Within LAK on r2SCAN geometries, a Ga atom (bonded to 5 O; to 4 O without the defect; 3.90 Å from the defect) at an O vacancy holding two H (charge +2; as one H on metal and a hydroxyl; the missing O was bonded to 1 In, 1 Ga and 1 Zn; nearest metals Ga at 2.0 Å, In at 2.2 Å, Zn at 2.2 Å, Ga at 3.2 Å and Ga at 3.8 Å) in In-Ga-Zn oxide (amorphous, 1:4:1 metal atomic ratio) (remark: such values missed their lab check; a learned potential made the glass) is found to have a ⁷¹Ga quadrupole coupling C_Q (eQV_zz/h) of -26.3 MHz.